Simulation summary

compound & symmetry & system & method & remark & result \\
\hline
NiAl & Pm-3m & free-standing 4.05 nm thick (110) film, 20 atomic layers, 300 K, current along [001] & r2SCAN meta-GGA & not checked against measurements & ballistic conductance per width (Fermi level shifted by -0.2 eV) 49.2 G₀/nm; ballistic conductance per width (Fermi level shifted by -0.1 eV) 48.8 G₀/nm; ballistic conductance per width (Fermi level shifted by +0.1 eV) 47.3 G₀/nm; ballistic conductance per width (Fermi level shifted by +0.2 eV) 45.9 G₀/nm \\
ZrN & Fm-3m & free-standing 1.19 nm thick (111) film, 9 atomic layers, Zr-terminated on both sides, T = 300 K, transport along [1-21] & PBEsol on rescaled r2SCAN geometries & not checked against measurements & ballistic conductance per width (Fermi level shifted by -0.2 eV) 12.0 G₀/nm; ballistic conductance per width (Fermi level shifted by -0.1 eV) 11.3 G₀/nm; ballistic conductance per width (Fermi level shifted by +0.1 eV) 9.78 G₀/nm; ballistic conductance per width (Fermi level shifted by +0.2 eV) 10.1 G₀/nm \\
TiSi2 & Cmcm & free-standing 0.53 nm thick (001) film, 3 ML, T = 300 K, I ∥ [1-10] & RPBE on rescaled r2SCAN geometries & not checked against measurements & ballistic conductance per width 4.41 G₀/nm; ballistic conductance per cross-sectional area 0.632 ×10¹⁵ S/m²; ratio to the bulk's ballistic conductance per area 2.66; ratio to the bulk's conductivity (at the same constant relaxation time) 4.36 \\
W & Im-3m & free-standing 1.12 nm thick (110) film, 5 ML, T = 300 K, I ∥ [1-1-1] & RPBE on rescaled r2SCAN geometries & not checked against measurements & ballistic conductance per width 16.8 G₀/nm; ballistic conductance per cross-sectional area 1.15 ×10¹⁵ S/m²; ratio to the bulk's ballistic conductance per area 1.34; ratio to the bulk's conductivity (at the same constant relaxation time) 1.02 \\
Al3Sc & Pm-3m & free-standing 0.61 nm thick (100) film, 3 atomic layers, both faces Al-terminated, with 6 Cl atoms/nm² adsorbed in an ordered layer on the top face, 300 K, current along [011] & r2SCAN meta-GGA & not checked against measurements & ballistic conductance per width 4.62 G₀/nm; ballistic conductance per cross-sectional area 0.584 ×10¹⁵ S/m²; ratio to the bulk's ballistic conductance per area 1.02; ratio to the bulk's conductivity (at the same constant relaxation time) 0.874; ratio to the clean film's ballistic conductance (along the same crystal direction) 0.850 \\
Al & Fm-3m & free-standing 0.69 nm thick (111) film, 3 atomic layers thick, top surface covered by an ordered fluorine overlayer at 7.3 atoms nm⁻², T = 300 K, current ∥ [10-1] & r2SCAN meta-GGA & not checked against measurements; partly reconstructed from the ideal cut & ballistic conductance per width (Fermi level shifted by -0.2 eV) 12.8 G₀/nm; ballistic conductance per width (Fermi level shifted by -0.1 eV) 12.9 G₀/nm; ballistic conductance per width (Fermi level shifted by +0.1 eV) 13.6 G₀/nm; ballistic conductance per width (Fermi level shifted by +0.2 eV) 13.6 G₀/nm \\
Rh & Fm-3m & free-standing 0.4 nm thick (110) film, 3 ML, T = 300 K, I ∥ [001] & PBEsol + non-self-consistent spin-orbit coupling on rescaled r2SCAN geometries & not checked against measurements; functionals differ widely on its moments; run without spin, though it may be magnetic & ballistic conductance per width (Fermi level shifted by -0.2 eV) 6.46 G₀/nm; ballistic conductance per width (Fermi level shifted by -0.1 eV) 5.84 G₀/nm; ballistic conductance per width (Fermi level shifted by +0.1 eV) 7.85 G₀/nm; ballistic conductance per width (Fermi level shifted by +0.2 eV) 8.16 G₀/nm \\
NbAs & I41md & free-standing 1.18 nm thick (001) film, 8 atomic layers thick, inequivalent surfaces, Nb-terminated top covered by an ordered hydrogen overlayer at 8.3 atoms nm⁻², T = 300 K, current ∥ the more conductive in-plane ⟨100⟩ axis & PBEsol + non-self-consistent spin-orbit coupling on rescaled r2SCAN geometries & not checked against measurements; functionals differ widely on its moments & ballistic conductance per width (Fermi level shifted by -0.2 eV) 7.39 G₀/nm; ballistic conductance per width (Fermi level shifted by -0.1 eV) 8.31 G₀/nm; ballistic conductance per width (Fermi level shifted by +0.1 eV) 5.35 G₀/nm; ballistic conductance per width (Fermi level shifted by +0.2 eV) 3.19 G₀/nm \\
RhAl & Pm-3m & free-standing 0.21 nm thick (110) film, 1 atom thick, at 300 K, current in the [001] direction & PBEsol on rescaled r2SCAN geometries & not checked against measurements & ballistic conductance per width (Fermi level shifted by -0.2 eV) 5.10 G₀/nm; ballistic conductance per width (Fermi level shifted by -0.1 eV) 4.33 G₀/nm; ballistic conductance per width (Fermi level shifted by +0.1 eV) 3.44 G₀/nm; ballistic conductance per width (Fermi level shifted by +0.2 eV) 3.02 G₀/nm \\
WC & P-6m2 & free-standing 1.75 nm thick (11-20) film, 12 ML, T = 300 K, I ∥ [1-100] & PBEsol + non-self-consistent spin-orbit coupling on rescaled r2SCAN geometries & not checked against measurements; functionals differ widely on its moments & ballistic conductance per width 6.12 G₀/nm; ballistic conductance per cross-sectional area 0.272 ×10¹⁵ S/m²; ratio to the bulk's ballistic conductance per area 0.914; ratio to the bulk's conductivity (at the same constant relaxation time) 0.606 \\
Mo & Im-3m & free-standing 0.73 nm thick (111) film, 8 ML, T = 300 K, I ∥ [10-1] & PBEsol on rescaled r2SCAN geometries & not checked against measurements & ballistic conductance per width (Fermi level shifted by -0.2 eV) 7.46 G₀/nm; ballistic conductance per width (Fermi level shifted by -0.1 eV) 7.22 G₀/nm; ballistic conductance per width (Fermi level shifted by +0.1 eV) 4.79 G₀/nm; ballistic conductance per width (Fermi level shifted by +0.2 eV) 4.94 G₀/nm \\
PtAl & P213 & free-standing 1.69 nm thick (111) film, 24-atomic-layer slab, asymmetrically terminated, top ending in Pt and truncated 0.87 Å above the next Al layer, 300 K, J ∥ [1-21] & r2SCAN meta-GGA & not checked against measurements & ballistic conductance per width 4.21 G₀/nm; ballistic conductance per cross-sectional area 0.193 ×10¹⁵ S/m²; ratio to the bulk's ballistic conductance per area 0.963; ratio to the bulk's conductivity (at the same constant relaxation time) 0.505 \\